## PbSbNO2 (P4/mmm)
GGA-PBEsol results
lowest optical phonon at the zone centre (negative if imaginary): -147.0 cm⁻¹

## V2NbCu3 (P4/mmm)
r²SCAN results
lowest optical phonon at the zone centre (negative if imaginary): 103.6 cm⁻¹

## β-Mn2V2O7 (C2/m), -1.6% biaxial strain in the (001) plane
PET-OMat-S (machine-learned potential) results
lowest optical phonon at the zone centre (negative if imaginary): 92.24 cm⁻¹

## SnGeSi4 (Cm)
PET-OMAD-S (machine-learned potential) results
lowest optical phonon at the zone centre (negative if imaginary): 72.89 cm⁻¹

## CoNiCu6 (Cmmm)
EAM (force field) results
lowest optical phonon at the zone centre (negative if imaginary): -76.85 cm⁻¹

## Co2Pt2PdNi (P4mm)
EAM (force field) results
lowest optical phonon at the zone centre (negative if imaginary): 66.59 cm⁻¹

## CaPdNi (Imma)
GGA-PBEsol results
lowest optical phonon at the zone centre (negative if imaginary): 96.14 cm⁻¹

## Sc2InSe (R-3m)
PET-OMat-S (machine-learned potential) results
lowest optical phonon at the zone centre (negative if imaginary): 96.72 cm⁻¹

## CmCl3 (P63/m), +2.4% shear, axes [11-20] and [1-100]
r²SCAN results
lowest optical phonon at the zone centre (negative if imaginary): 63.67 cm⁻¹

## Ba2LiO2F (R-3m)
GGA-PBEsol results
lowest optical phonon at the zone centre (negative if imaginary): 40.50 cm⁻¹
mean electronic relative permittivity: 3.170
long-wavelength refractive index (mean over directions): 1.781
birefringence (extraordinary less ordinary index): -0.189

## Ta2CrCu (P4/mmm)
HSE results
lowest optical phonon at the zone centre (negative if imaginary): 96.41 cm⁻¹

## Ca8Te3SeCl8 (C2/m)
SevenNet-0 (machine-learned potential) results
lowest optical phonon at the zone centre (negative if imaginary): -62.76 cm⁻¹